Computed values

compound  space group  system  method  remark  result
pristine anatase TiO$_{2}$(101)  -  etch step CF3I(g) → CF3 (on 1 O and 1 Ti) + I (on 1 Ti) (CF3I breaking its C-I bond), computational cell spanning 1.16 nm² in the surface plane  transition-state theory on r2SCAN+rVV10  not checked against measurements  log₁₀ of the barrier-crossing rate (s⁻¹ per free site) from the gas phase at 25 °C and 1 Torr -26.1; log₁₀ of the barrier-crossing rate (s⁻¹ per free site) from the gas phase at 250 °C and 1 Torr -14.2; log₁₀ of the barrier-crossing rate (s⁻¹ per free site) from the gas phase at 600 °C and 1 Torr -7.7; log base 10 of the per-second reaction rate constant of the adsorbed species at 25 °C -22.9; log base 10 of the per-second reaction rate constant of the adsorbed species at 250 °C -7.4; log base 10 of the per-second reaction rate constant of the adsorbed species at 600 °C 0.8
corundum (Al$_{2}$O$_{3}$)  -  Sc substitutional on Al (ScAl), charge-state-specific ground-state geometry  HSEsol  the supercell may bias an open shell's anisotropy; not checked against measurements  P$_{min}$ (q = -1, E$_{F}$ at VBM), lowest principal value of the elastic dipole tensor P$_{ij}$ (P > 0 for expansion) 7.6 eV; second-largest principal value of the elastic dipole tensor P$_{ij}$ at q = -1 with the Fermi level at the valence band edge (positive sign for expansion) 21.3 eV; largest principal value of the elastic dipole tensor in charge state -1 with the Fermi level at the VBM (positive for lattice expansion) 22.8 eV
amorphous In-Ga-Zn-O (In:Ga:Zn = 1:4:1)  -  Ga atom (bonded to 5 O; 3.36 Å from the defect) at interstitial H (charge +1; as a hydroxyl; nearest metals Zn at 2.5 Å, Ga at 2.6 Å, In at 2.6 Å, Ga at 2.8 Å and Ga at 2.8 Å)  HSE06 on r2SCAN geometries  such values missed their lab check; a learned potential made the glass; includes a lasting rearrangement of the glass  nuclear quadrupole coupling constant C_Q of ⁷¹Ga 5.7 MHz
amorphous Ga-Zn mixed oxide with a molar Ga-to-Zn ratio of 1:2  -  Zn atom (bonded to 4 O; 2.72 Å from the defect) at an O vacancy (charge +2; the missing O was bonded to 2 Ga and 2 Zn; nearest metals Zn at 2.1 Å, Ga at 2.5 Å, Ga at 2.6 Å, Ga at 2.6 Å and Zn at 2.7 Å)  HSE06 on r2SCAN geometries  such values missed their lab check; a learned potential made the glass  nuclear quadrupole coupling constant C_Q of ⁶⁷Zn 40.6 MHz
wurtzite AlN  P63mc  Ge on Al's site next to S on N's site, charge -2  r²SCAN  such values missed their lab check, which had only other elements  Al 2p binding energy shift relative to defect-free bulk in the initial-state approximation (single atom 2.7 Å from the defect centre) -0.35 eV; Al 2p binding energy shift relative to defect-free bulk in the initial-state approximation (single atom 2.9 Å from the defect centre) -0.97 eV; initial-state Al 2p core-level shift (CLS) in binding energy vs. pristine bulk, mean over 2 atoms 3.0 Å from the defect centre -0.26 eV; Al 2p binding energy shift relative to defect-free bulk in the initial-state approximation (single atom 3.3 Å from the defect centre) -1.05 eV; initial-state Al 2p ΔBE referenced to the defect-free host (1 atom, distance to defect center 3.4 Å, algebraic minimum over 2 nonequivalent sites at that distance) -1.36 eV; Al 2p BE shift vs. defect-free bulk in the initial-state approximation (single atom 3.4 Å from the defect centre, higher-valued of 2 environments at this distance) -1.29 eV
carbon-doped oxide (SiCOH) with one CH3 per Si (amorphous Si$_{22}$C$_{22}$O$_{33}$H$_{66}$ model)  -  reaction Si-CH3 + HBr → Si-Br + CH4 of one molecule with one Si-CH3 bond, for the bond with the lowest-energy transition state found  r2SCAN on r2SCAN+rVV10 geometries  barely checked against measurements; the glass is a bond-switching model; probably about 0.2 eV too low, to judge by coupled cluster on molecules  activation energy relative to the molecule's lowest-energy state next to the bond 1.32 eV
wurtzite ZnO  P6$_{3}$mc  complex formed by a Na substitutional on Zn and a Na substitutional on Zn (NaZn–NaZn), charge-state-specific ground-state geometry  r²SCAN  the pair may not be bound; not checked against measurements  trace of the relaxation volume tensor for q = -2, E$_{F}$ at the VBM 9.0 Å3; relaxation volume for q = -2, E$_{F}$ at the CBM 5.7 Å3; dE_f/dε_∥ ((001) biaxial strain, tension positive, charge state -2, E$_{F}$ = E$_{VBM}$) -106 meV/%; strain derivative of the defect formation energy for uniaxial stress along [100] (tensile strain positive), charge state -2, E$_{F}$ at the VBM, minimum over defect orientations -30 meV/%; max ∂E$_{form}$/∂ε for [100] uniaxial stress, tension positive, maximum taken over orientations, charge state q = -2, ε$_{F}$ = VBM -27 meV/%
cubic CaF$_{2}$  -  complex formed by a Na substitutional on Ca and H in an interstitial position (Na$_{Ca}$–H$_{i}$), charge 0, C2v symmetry, local vibrational mode: the highest of 4, an asymmetric F-H-F stretch  r²SCAN  -  deuterium isotopic shift Δν in the harmonic approximation (D substituted for the defect H) -444.4 cm⁻¹; ν(H)/ν(D) (harmonic, H → D at the defect) 1.386
CO loss from Ru(CH$_{2}$CHCHCH$_{2}$)(CO)$_{3}$* to give Ru(CH$_{2}$CHCHCH$_{2}$)(CO)$_{2}$* and CO* on Ru(0001) with a pre-existing adlayer of 7.5 CO per nm²  -  1.59 nm² of surface per periodic cell  r2SCAN+rVV10//rev-vdW-DF2  the same calculation in rev-vdW-DF2 missed its lab check on clean surfaces' barriers; the saddle has no imaginary mode on a rigid slab  transition-state energy relative to the adsorbed reactant 0.04 eV; apparent activation energy relative to the gas-phase reactant -3.70 eV
Si substituting for C near the SiO$_{2}$/4H-SiC interfaces on the (0001) and (000-1) faces, model 3  -  5.8 Å into 4H-SiC from interface 2 (C face, (000$\bar{1}$), 4H-SiC/SiO$_{2}$), site bonded to 4 Si  r²SCAN  one site in one model; shallow levels aren't counted  stable charge state q at E$_{F}$ = E$_{V}$ (4H-SiC) 1 e; stable charge state for E$_{F}$ at the 4H-SiC conduction band minimum 0.00 e
Mo$_{3}$Al  Pm$\bar{3}$n  Li substitutional on Al (LiAl)  PBEsol on r2SCAN geometries  not checked against measurements  Li impurity formation energy, referenced to bulk Li and bulk Al 2.03 eV
Si$_{0.5}$Ge$_{0.5}$(100)-(2×1):F (one F per dimer atom)  -  etch step (*Ge)(*Si)GeF2 + HF(g) → (*Ge)GeF3 + *SiH (HF breaking the Ge-Si back bond; once the site has reacted with 1 F2), reacting Ge with initial Ge–F 1.72, 1.78 Å, Ge–Si 2.40 Å and Ge–Ge 2.43 Å, 2.40 Å bond cleaved, 1.22 nm² supercell  HSE06-D3(BJ)//r2SCAN+rVV10 with a CCSD(T) cluster correction  not checked against measurements; one random arrangement of the alloy  ΔE$_{ads}$ prior to reaction (< 0 when bound) -0.43 eV; energy of reaction (infinitely separated reactants to product) -0.14 eV